Calculated properties

According to DFT (PBEsol), MnP-type palladium monosilicide (Pnma) has a frequency of the lowest Γ-point optical mode (negative values denote imaginary frequencies) of 94.17 cm⁻¹. At the MACE-MPA-0 (machine-learned potential) level, trigonal titanium(IV) oxide (P3₂21) shows a frequency of the lowest Γ-point optical mode (negative values denote imaginary frequencies) of 74.80 cm⁻¹.